Simulation summary

| Compound | Space group | Case | Functional | Theoretical bandgap [eV] |
|---|---|---|---|---|
| Y5PdIn4 | No. 123 | (101)-oriented surface, 6.9 Å thick | DFT-HSE06 | 0.00 |